First-principles data

crystal & symmetry & system & theory & lowest Γ-point phonon frequency excluding acoustic modes (imaginary reported as negative) [1/cm] \\
\hline
chalcopyrite cadmium tin diphosphide & I$\bar{4}$2d, No. 122 & [110], [001] shear strain component = +3% & MACE-MPA-0 (machine-learned potential) & 52.12 \\